Compound	System	Theory	Remark	Result
gaseous Sn(CH3N(CH3)NH)Cl	-	ωB97X-D3(BJ)	-	dipole moment 3.39 D
gaseous Nb(N(CH3)2)4(NH2NH)	-	ωB97X-D3(BJ)	-	dipole moment 2.14 D
gaseous Al(N(CH3)2)2(CH3S)	-	ωB97X-D3(BJ)	-	dipole moment 1.88 D
gaseous Zr((CH3)3CNH)Cl3	-	ωB97X-D3(BJ)	-	dipole moment 3.98 D
gaseous PtH2(CH3)Cp	-	ωB97X-D3(BJ)	-	dipole moment 1.70 D
gaseous Pt(CH3O)(CH3)(CO)2	-	ωB97X-D3(BJ)	-	dipole moment 1.74 D
gaseous Rh(C2H4)(acac)(NH2)2	acac: acetylacetonate	ωB97X-D3(BJ)	-	dipole moment 2.22 D
an isolated pair of neutral La and Pb atoms	lowest electronic state found, positive if the Pb end is positive	scalar-relativistic r²SCAN	-	dipole at 1.5 Å internuclear separation -6.44 D; dipole at 1.6 Å internuclear separation -6.15 D; dipole at 1.8 Å internuclear separation -3.76 D; dipole at 2 Å internuclear separation -2.13 D; dipole at 2.2 Å internuclear separation -3.17 D; dipole at 2.4 Å internuclear separation -4.58 D
gaseous Mo(iPr-amd)(C3H7N)Cl3 (C3H7N has SMILES CC(C)[N-2])	from the crystal with space group P21/c, 8 formula units per primitive cell, hypothetical packing copied from the W analogue, an ordered model of a disordered crystal	rev-vdW-DF2	-	dipole moment 5.97 D; average length of the Mo–Cl bonds 2.364 angstrom; average length of the Mo–N bonds 2.023 angstrom
gaseous Lu(phen)(acac)3	from the crystal with space group P21/c, 4 formula units per primitive cell, hypothetical packing copied from the Er analogue	rev-vdW-DF2	-	dipole moment 6.02 D; average length of the Lu–O bonds 2.254 angstrom; average length of the Lu–N bonds 2.525 angstrom
gaseous Co(cyclo[C(CHCH3)CHCHCHCH])(EtCp)	-	ωB97X-D3(BJ)	-	dipole moment 0.95 D
gaseous Gd(hmds)(C5Me5)2	from the crystal with space group P-3, 6 formula units per primitive cell, hypothetical packing copied from the La analogue	rev-vdW-DF2	-	dipole moment 1.91 D; average length of the Gd–N bonds 2.292 angstrom; average length of the Gd–C bonds 2.715 angstrom
gaseous SiHBr(CH3)2	-	ωB97X-D3(BJ)	-	dipole moment 2.36 D
gaseous Nb(SiHCl2)I4	-	ωB97X-D3(BJ)	-	dipole moment 0.92 D
gaseous Ta(SiCl2CH3)(CH3)2Cl2	-	ωB97X-D3(BJ)	-	dipole moment 2.13 D
gaseous WO2(OOH)Cl	-	ωB97X-D3(BJ)	-	dipole moment 3.07 D
gaseous In2(C12H27O4Si)2(Me)4 (C12H27O4Si has SMILES CC(C)(C)O[Si]([O-])(OC(C)(C)C)OC(C)(C)C)	from the crystal with space group Pnn2, 2 formula units per primitive cell, hypothetical packing copied from the Al analogue	rev-vdW-DF2	-	dipole moment 0.89 D; average length of the In–O bonds 2.238 angstrom; average length of the In–C bonds 2.160 angstrom
gaseous BCl2OCH(CH2N(CH3)2)(CH3)	-	ωB97X-D3(BJ)	-	dipole moment 7.20 D
gaseous SiFI3	-	ωB97X-D3(BJ)	-	dipole moment 0.91 D
gaseous Hf(N(CH3)2)2(NH2NH)Cp	-	ωB97X-D3(BJ)	-	dipole moment 2.45 D
gaseous Co(CH2CHCH2)(SiH2Cl)Cl(CO)2	-	ωB97X-D3(BJ)	a species has a lower, rearranged form	dipole moment 3.46 D
gaseous Ti(SiCl2CH3)Cl3	-	ωB97X-D3(BJ)	-	dipole moment 1.78 D
gaseous Mo(CH2CHCH2)3(HCOO)	-	ωB97X-D3(BJ)	-	dipole moment 1.04 D
gaseous BMe3(OMe2)	name: (dimethyl ether)trimethylboron	ωB97M-V without VV10//ωB97X-D3(BJ)	-	dipole moment 3.53 D
gaseous Nb(C2H5)(CH3O)4	-	ωB97X-D3(BJ)	-	dipole moment 1.73 D
gaseous RuO(NH2)3F	-	ωB97X-D3(BJ)	-	dipole moment 4.77 D
gaseous GeCl3NH2	-	ωB97X-D3(BJ)	-	dipole moment 2.40 D
gaseous TeCl(OtBu)	name: (tert-butoxo)chlorotellurium	ωB97M-V without VV10//ωB97X-D3(BJ)	-	dipole moment 2.48 D
gaseous Nb(SiCl3)Br4	-	ωB97X-D3(BJ)	-	dipole moment 0.80 D
gaseous BMe2(hfac)	name: (hexafluoroacetylacetonato)dimethylborane	ωB97M-V without VV10//ωB97X-D3(BJ)	-	dipole moment 1.68 D
gaseous WO(C2H5)2F2	-	ωB97X-D3(BJ)	-	dipole moment 2.55 D
gaseous BaC18H38N8, the monomer of Ba2(C9H19N4)4 (C9H19N4 has SMILES CC(=CC(C)=NN(C)C)[N-]N(C)C)	from the crystal with space group P-1, 1 formula unit per primitive cell	rev-vdW-DF2	-	dipole moment 0.48 D